Computed values

Task: estimate the r2SCAN+rVV10 with HSE06 band edges result for V2Se9(110)/AlInN2(100) [wurtzite (11-20)].
Answer: valence band step from AlInN2 to V2Se9 0.800 eV and conduction band step from AlInN2 to V2Se9 -0.181 eV

Q: What does r2SCAN+rVV10 give for YSF(10-10)/Sb2Se3(101)?
A: The W_sep is 0.462 J/m^2, the minimum interfacial distance is 2.73 angstrom and the interface dipole Δ is -0.0455 eV.

Task: estimate the r2SCAN+rVV10 result for Na(110)/ScPd3(110), lattice match 3.
Answer: W_sep 1.72 J/m^2, minimum interfacial distance 2.78 angstrom and junction contact potential -1.58 eV

Q: What does r2SCAN+rVV10 give for ScSb(100)/Co2Si(001)?
A: The W_sep is 2.15 J/m^2, the minimum interfacial distance is 2.46 angstrom and the junction contact potential is -0.510 eV.